Simulation summary

Within HSE, the (100) surface of YGeS (space group I4/mmm) (5.6 Å film) is found to have a work function of 4.1 eV.
A neutral Ti vacancy (next to 6 C) in TiMoCN (space group P-3m1) (32-atom cell, from the pure elements) was studied in OFR2 (remark: doubtful: it includes the strain energy of another functional's geometry), where its formation energy equals 4.6 eV.
Within GGA-PBEsol, orthorhombic Fe$_{5}$As$_{4}$ (space group Imm2) is found to have a volume of 13 Å³ per atom.
Within GGA-PBEsol, Y3IrPd2Al3 (space group P-62m) is found to have a formation energy of -0.9 eV per atom.
Within LDA, N-site S in cubic Y$_{6}$In$_{2}$NO (space group Fm-3m) (25% S doping) is found to have a density of states within about 0.4 eV of the Fermi level of 0.506 states/eV per atom.
A sheet of TiP2O6F2 (space group P-3m1) (2 layers) was studied in rVV10, where its hole mass (harmonic mean over directions) equals 1.339 m_e.
A neutral Si interstitial in ZrNbSi2As2 (space group P4mm) (24-atom cell, from the pure elements) was studied in GGA-PBEsol, where its formation energy equals 2.6 eV.
α-Ta was studied in r²SCAN, where its reflectance at 589 nm equals 41.69 % and its refractive index at 193 nm equals 1.315. In experiments on Ta (Im-3m), the refractive index is 2.05 (at 579 nm).
Within AM05, monoclinic Sc$_{3}$Cu$_{4}$Ge$_{4}$ (space group C2/m) is found to have a density of states within about 0.4 eV of the Fermi level of 0.267 states/eV per atom.
A neutral vacant La site in rhombohedral SrLa$_{2}$Rh$_{9}$ (space group R-3m) (36 atoms per supercell) was studied in r²SCAN, where its density of states within about 0.4 eV of the Fermi level equals 1.108 states/eV per atom.
The (010) surface of α-Li2IrO3 (space group C2/m) (8.4 Å film) was studied in SevenNet-l3i5 (machine-learned potential), where its surface energy equals 1.8 J/m².
Within GAM, orthorhombic HfFeB$_{4}$(110) (space group Cmmm) (11.1 Å thick film) is found to have a work function of 5.3 eV.
Within LDA, orthorhombic AgGaS$_{2}$(010) (11.9 Å thick film) (remark: doubtful: it includes the strain energy of another functional's geometry) is found to have a surface energy of 0.5 J/m².
Within HSE, the (0001) surface of InSn3 (space group P63/mmc) (8.2 Å film) (remark: doubtful) is found to have a density of states within about 0.2 eV of the Fermi level of 0.578 states/eV per atom.
Within r2SCAN+SOC, a neutral vacant S site (next to 1 Ta and 2 Zr) in rhombohedral Zr$_{3}$TaS$_{8}$ (space group R-3m) (24-atom supercell, referenced to the pure elements) (remark: doubtful: it includes the strain energy of another functional's geometry) is found to have a formation energy of 3.8 eV.
monoclinic Mo$_{3}$Cu$_{4}$Al$_{4}$ (space group Cm) was studied in GGA-PBEsol, where its density of states within about 0.4 eV of the Fermi level equals 0.528 states/eV per atom.